Simulation summary

DFT-PBEsol run on TaSbO5 in Pm, #6 (remark: doubtful: it includes the strain energy of another functional's geometry) finished: formation enthalpy = -2.1 eV/atom
DFT-r2SCAN run on PbSnTi2O6 in P4/mmm, #123 finished: formation enthalpy = -2.5 eV/atom
AM05 run on ZrSn3Te8 in R-3m finished: formation enthalpy = -0.3 eV/atom
DFT-PBEsol run on InGa2Al2P5 in R3m, #160 finished: formation enthalpy = -0.4 eV/atom
PET-OMat-S (machine-learned potential) run on Ir3Cu3Al2 in R-3m finished: formation enthalpy = -0.1 eV/atom
PET-OMAD-S (machine-learned potential) run on Nb2MoRu3Si3 in Amm2, #38 finished: formation enthalpy = -0.6 eV/atom
MACE-MPA-0 (machine-learned potential) run on Ti5CN4 in C2/m, #12 finished: formation enthalpy = -1.6 eV/atom
DFT-r2SCAN run on Pb2Sn2SeTe3 in P4/mmm, #123 (remark: doubtful: it includes the strain energy of another functional's geometry) finished: formation enthalpy = -0.4 eV/atom
RPBE run on GaVC2 in P3m1 (remark: doubtful: it includes the strain energy of another functional's geometry) finished: formation enthalpy = 0.4 eV/atom
DFT-PBE run on CoPtGeSi in Pm, #6 finished: formation enthalpy = -0.5 eV/atom
DFT-PBE run on Hg3PO4Br in P2_13, #198 finished: formation enthalpy = -1.3 eV/atom
DFT-PBEsol run on Ru3Ir in Pmm2, #25 finished: formation enthalpy = 0.0 eV/atom
PET-OMat-S (machine-learned potential) run on AlBNP in P3m1, #156 (remark: doubtful: it includes the strain energy of another functional's geometry) finished: formation enthalpy = -0.4 eV/atom
revTPSS run on BaCaTi2O6 in Pmm2, #25 (remark: doubtful: it includes the strain energy of another functional's geometry) finished: formation enthalpy = -3.1 eV/atom
DFT-r2SCAN run on Pb2SSe in R-3m, #166 (remark: doubtful: it includes the strain energy of another functional's geometry) finished: formation enthalpy = -0.7 eV/atom
DFT-PBEsol run on TaWCo6 in P4/mmm finished: formation enthalpy = -0.2 eV/atom
DFT-PBE run on TaNbS8 in P422, #89 finished: formation enthalpy = -0.5 eV/atom
DFT-PBE run on LuV2Co2B in Cmm2, #35 finished: formation enthalpy = -0.2 eV/atom
PBE+D3(BJ) run on InAl3As3Sb in Ima2, #46 finished: formation enthalpy = -0.3 eV/atom
SevenNet-l3i5 (machine-learned potential) run on InPb2BiO6 in Fm-3m, #225 finished: formation enthalpy = -1.0 eV/atom
DFT-PBE run on KBiHf2S6 in P4/mmm finished: formation enthalpy = -1.0 eV/atom
DFT-r2SCAN run on CoAl2 in P-3m1 (remark: doubtful: it includes the strain energy of another functional's geometry) finished: formation enthalpy = -0.2 eV/atom
DFT-PBEsol run on Mn5Co3 in Im-3m (remark: doubtful) finished: formation enthalpy = 0.0 eV/atom
PBE+D3(BJ) run on LiCaHSiO4 in P21 (remark: doubtful: it includes the strain energy of another functional's geometry) finished: formation enthalpy = -2.6 eV/atom